Computed values

fluorite-type LuH2 [Fm-3m] / DFT (LDA) / DOS within ~0.2 eV of E<sub>F</sub>: 0.191 states/eV per atom / ⟨v<sub>F</sub>⟩: 7.142 10⁵ m/s / Hill-averaged shear modulus G<sub>H</sub>: 65.82 GPa / aggregate Young's modulus Y (VRH): 163.3 GPa / C<sub>11</sub>: 165.6 GPa / C<sub>12</sub>: 74.69 GPa